DFT results

[r²SCAN+U] SrCaNi(PO4)2 (P-1), (001) surface, ending in Ni over O, from the bulk band edges: ionization potential = 6.04 eV